Formula & Space group & Case & Method & Formation energy from the elements [eV atom⁻¹] \\
\hline
monoclinic Ga$_{31}$FeSb$_{24}$As$_8$ & Cm, no. 8 & - & r²SCAN+rVV10 & -0.2 \\
tetragonal AgCu$_8$ & I4/mmm, no. 139 & - & r²SCAN & 0.1 \\
NdIr2B2 & Fddd & - & r²SCAN & -0.8 \\
tetragonal Pd$_2$BaSb$_2$ & I4/mmm, no. 139 & - & r²SCAN+rVV10 & -0.9 \\
monoclinic V$_4$Zn$_2$O$_9$ & C2/c, no. 15 & - & r²SCAN+U & -2.3 \\
monoclinic Pt$_5$P$_2$ & C2/c, no. 15 & - & r²SCAN & -0.4 \\
AuIr$_7$N$_{16}$ & P1, no. 1 & - & r²SCAN & 0.4 \\
monoclinic TcCd$_{15}$O$_8$Te$_8$ & C2, no. 5 & - & r²SCAN & -0.7 \\
Pd4InAs & Pmc21 & - & r²SCAN & -0.5 \\
K$_2$ZnTe$_2$ & Ibam, no. 72 & - & HSE06+D3 & -1.0 \\
Nb4CoGe & P4/mcc & - & r²SCAN & -0.3 \\
cubic Au$_{32}$N & Pm-3m, no. 221 & spin-paired calculation & r²SCAN & 0.1 \\
Ca2RhZn6 & P-3m1 & - & r²SCAN & -0.3 \\
Hf2NbC2 & C2/m & - & r²SCAN & -0.8 \\
rhombohedral Ni$_2$AcGe & R-3m, no. 166 & - & r²SCAN & -0.5 \\
monoclinic CaP$_3$ & C2/m, no. 12 & - & HSE & -0.7 \\
Ba2CuO2Br & R-3m & - & r²SCAN & -2.3 \\
tetragonal CrZr$_5$Sb$_2$ & I4/mcm, no. 140 & - & r²SCAN & -0.5 \\
tetragonal CrCuSr$_2$O$_3$S & P4/nmm, no. 129 & - & r²SCAN+rVV10 & -2.3 \\
Li2PbGeO4 & I-42m & - & HSE06+D3 & -1.8 \\
kotoite-type Ni$_3$B$_2$O$_6$ & - & - & r²SCAN+U & -1.9 \\
monoclinic CoSc$_2$Si$_2$ & C2/m, no. 12 & - & r²SCAN & -0.8 \\
monoclinic Ge$_2$SbTe$_4$ & C2/m, no. 12 & - & r²SCAN+rVV10 & 0.0 \\
orthorhombic Ga$_2$MgGeN$_4$ & Pmn2$_1$, no. 31 & - & r²SCAN & -0.7 \\
tetragonal V$_4$SrO$_9$ & P4/n, no. 85 & - & HSE & -2.8 \\
rhombohedral Sn$_4$CaTe$_5$ & R-3m, no. 166 & - & r²SCAN & -0.6 \\
cubic In$_2$Sc$_6$N & Fm-3m, no. 225 & - & r²SCAN+rVV10 & -0.9 \\
hexagonal Sn$_3$ZnSr$_2$ & P6$_3$/mmc, no. 194 & - & r²SCAN & -0.6 \\
rhombohedral Ag$_6$Pd & R-3m, no. 166 & - & r²SCAN & 0.0 \\
hexagonal KCaCO$_3$F & P-6m2, no. 187 & - & r²SCAN+rVV10 & -2.7 \\
Gd2Si2O7 & Pnma & - & r²SCAN & -3.4 \\
monoclinic InAuCd$_2$Se$_2$S$_2$ & Cm, no. 8 & - & r²SCAN+rVV10 & -0.5 \\